DFT results

crystal; space group; case; functional; result
BaMo₂O₆; P-31m, no. 162; -; PET-OMat-S (machine-learned potential); maximum phonon frequency at Γ (simulation cell) 718.8 cm⁻¹
WMo3Se3Te5; P1; neutral Se vacancy (site 3 of 3), 24-atom cell; r2SCAN+rVV10; "average outward relaxation of the first-neighbor shell around the defect -0.096 Å; largest displacement magnitude among host-lattice atoms 0.148 Å"
In₂AlAs₂Sb; I-4m2, no. 119; (100)-oriented surface, film thickness 8.6 Å; r2SCAN+SOC; electron affinity 3.9 eV
Pd4Au5; I4/mmm; (100) surface, 8.5 Å film; r²SCAN; "avg. NN distance r_NN 2.772 Å; film thickness (nucleus to nucleus) 7.085 Å; minimum distance between any two atoms 2.758 Å"